Computed values

r2SCAN+U run on yttrium nickel cobalt oxide (YNiCoO4) (space group P2_1/m) finished: D_calc = 5.94 g/cm³, E_hull (compound itself excluded from the hull) = 38 meV atom⁻¹
r2SCAN meta-GGA run on antifluorite Rh2As finished: formation energy from the elements = -0.53 eV atom⁻¹
r2SCAN+rVV10 run on AgAu2BiO (space group I4/mmm) finished: net magnetic moment μ = 0.00 μB per atom
r2SCAN meta-GGA run on scandium boride (ScB) (space group P-6m2) finished: formation energy from the elements = -0.67 eV atom⁻¹
r2SCAN+rVV10 run on bismuth manganese telluride (Bi2MnTe4) (space group R-3m) finished: D_calc = 7.30 g/cm³, E_hull (compound itself excluded from the hull) = 12 meV atom⁻¹, atomisation energy per atom = 2.99 eV atom⁻¹
r2SCAN meta-GGA run on Cu2Mo2O5 (space group Pmma) finished: maximum magnetic moment on an individual atom = 0.52 μB, magnetization = 0.00 T, absolute spin polarisation at the Fermi level = 0.00 %, E(lowest non-FM order) − E(FM) = -164 meV per magnetic atom
r2SCAN meta-GGA run on scandium molybdenum nitride (ScMoN2) (space group F-43m) finished: cell volume per atom = 10.5 Å3/atom
r2SCAN meta-GGA run on intermetallic NiPd3Au6 (space group C2/m) finished: calculated band gap = 0.00 eV